DFT results

Compound	Space group	Theory	Result
CuWMoAl	No. 216	GGA-PBEsol	D(E) averaged from about 0.2 eV below to about 0.2 eV above E_F 0.556 states/eV per atom; avg. Fermi velocity v_F 5.137 10⁵ m/s; G_H 45.07 GPa; aggregate Young's modulus Y (VRH) 126.1 GPa; elastic stiffness c11 224.3 GPa; elastic stiffness c12 201.1 GPa
SrPd2P2	I4/mmm	GGA-PBEsol	D(E) averaged from about 0.2 eV below to about 0.2 eV above E_F 0.366 states/eV per atom; G_H 56.87 GPa; aggregate Young's modulus Y (VRH) 147.1 GPa; elastic stiffness c11 187.8 GPa; elastic stiffness c12 66.13 GPa; elastic stiffness c13 90.86 GPa